Simulation summary

Compound & Symmetry & Case & Method & Remark & top zone-centre optical mode [1/cm] \\
\hline
MnPt5 & Cmmm & -1% biaxial strain in the (010) plane & PBEsol & without LO-TO splitting & 220 \\